Computed values

[HSE] Ba2HoNbO6 (barium holmium niobate) (Fm-3m, no. 225), (110)-oriented surface, slab thickness = 11.9 Å: VBM depth below vacuum = 6.04 eV
[HSE] In5As2Sb3 (C2/m, no. 12) (remark: doubtful: it includes the strain energy of another functional's geometry): formation energy from the elements = -0.03 eV/atom
[r²SCAN] AuSn5P4 (I4/mmm, no. 139), (110)-oriented surface, slab thickness = 11.1 Å: E_vac − EF = 4.52 eV
[OFR2] LaTiSb2 (P4/nmm), (101) surface, 11.9 Å film: theoretical VBM–CBM gap = 0.00 eV